First-principles data

crystal, system, theory, remark, E − E(B on surface) [eV]
boron interstitial in the subsurface region of Al(111), "2.0 B nm⁻², minimum-energy subsurface site no deeper than 2.15 Å", rev-vdW-DF2, "this method missed its lab check on pure metals; reference state: a whole plane shifted sideways, so it may depend on the slab's size", -0.18
subsurface interstitial B under the Co/Si-terminated CoSi(100) surface, "1.3 B atoms/nm², most stable site 2.15 to 4.3 Å deep", RPBE on rescaled rev-vdW-DF2 geometries, "the same calculation in rev-vdW-DF2 missed its lab check on pure metals; metastable, as a structure with a displaced host atom lies lower; reference state: run without spin, though it may be magnetic", 1.04